DFT results

Q: What does B3LYP-D4/C-PCM with 12 explicit outer waters give for [Co(C₂H₇NO)(H₂O)₄]²⁺(aq) (octahedral, quartet, ligand bound by 1 alcohol OH and 1 amine N, protonated at coordinated alcohol O; ligand, in any protonation state: ethanolamine)?
A: The average distance from cobalt to the coordinated amino nitrogen is 2.127 Å, the mean bond length from Co to the ligand's alcohol OH is 2.172 Å, the d_avg(Co–OH₂) is 2.158 Å, the number of H-bonds donated by the solute to the outer waters is 10 and the number of hydrogen bonds donated to the solute by outer-shell water molecules is 4.